According to transition-state theory on optB88-vdW//r²SCAN+rVV10, the reaction O-H* + Hf(NO3)4 → O-Hf(NO3)3* + HNO3 at a full inhibitor layer of aniline (bound by aniline + OH* → C6H6N* + H2O; 4.2 per nm²), less one molecule per cell, on amorphous HfO2 film surface with an areal OH density of 6.7/nm² (1.19 nm² periodic slab, gas held at 10 Pa) (remark: not checked against measurements; from a constrained structure, not a true saddle; one patch of a glass that a learned potential made; with estimated vibrations) has a log10 of the net turnover frequency in s⁻¹ at 150 °C, neglecting competing reactions of 2.1, a log10 of the net turnover frequency in s⁻¹ at 250 °C, neglecting competing reactions of 1.0 and a log10 of the net turnover frequency in s⁻¹ at 350 °C, neglecting competing reactions of 0.3. According to transition-state theory on optB88-vdW//r²SCAN+rVV10, the reaction Ru(EtCp)2 → C14H17Ru* + H* (by C-H scission; Ru(EtCp)2 = bis(ethylcyclopentadienyl)ruthenium) at a full inhibitor layer of (dimethylamino)trimethylsilane (bound by SiMe3(NMe2) → SiC5H14N* + ½ H2; 2.0 per nm²), less one molecule per cell, on clean copper (100) surface (1.01 nm² periodic slab, gas held at 10 Pa) (remark: not checked against measurements; assumes that the H is carried off; crowded by its periodic images; with estimated vibrations) has a log10 of the net turnover frequency in s⁻¹ at 150 °C, neglecting competing reactions of -0.3, a log10 of the net turnover frequency in s⁻¹ at 250 °C, neglecting competing reactions of -0.4 and a log10 of the net turnover frequency in s⁻¹ at 350 °C, neglecting competing reactions of -0.4. At the transition-state theory on optB88-vdW//r²SCAN+rVV10 level, the reaction Ru(tmm)(CO)3 → C7H5O3Ru* + H* (by C-H scission; Ru(tmm)(CO)3 = tricarbonyl(trimethylenemethane)ruthenium) at a full inhibitor layer of acetic acid (bound by AcOH → C2H3O* + O* + ½ H2; 3.9 per nm²), less one molecule per cell, on clean molybdenum (110) surface (1.54 nm² periodic slab, gas held at 10 Pa) (remark: not checked against measurements; assumes that the H is carried off; no path to this product was searched; with estimated vibrations) shows a log10 of the net turnover frequency in s⁻¹ at 150 °C, neglecting competing reactions of -5.6, a log10 of the net turnover frequency in s⁻¹ at 250 °C, neglecting competing reactions of -5.1 and a log10 of the net turnover frequency in s⁻¹ at 350 °C, neglecting competing reactions of -4.7. According to transition-state theory on rev-vdW-DF2//r²SCAN+rVV10, the reaction Mo(CO)6 → Mo(CO)5* + CO* at a full inhibitor layer of butyltrihydroxysilane (bound by Si(nBu)(OH)3 → SiC4H11O3* + ½ H2; 5.6 per nm²), less one molecule per cell, on clean TiN (100) facet (1.78 nm² periodic slab, gas held at 10 Pa) (remark: not checked against measurements; a surface atom is drawn up, over an unknown barrier; from a constrained structure, not a true saddle; its electronic state is in doubt; the final products' energy is unknown; with estimated vibrations) has a log10 of the net turnover frequency in s⁻¹ at 150 °C, neglecting competing reactions of -74.9, a log10 of the net turnover frequency in s⁻¹ at 250 °C, neglecting competing reactions of -61.0 and a log10 of the net turnover frequency in s⁻¹ at 350 °C, neglecting competing reactions of -51.5.